Simulation summary

[PBE] Al2GaInO6 [Cm], uniaxial strain ∥ [100]: -2%: unit-cell parameter a = 12.00 angstrom, lattice constant b = 3.057 angstrom, c = 6.141 angstrom, density ρ = 5.111 g/cm3, mean NN distance = 1.891 angstrom, shortest Ga–neighbor distance in the first coordination shell = 1.883 angstrom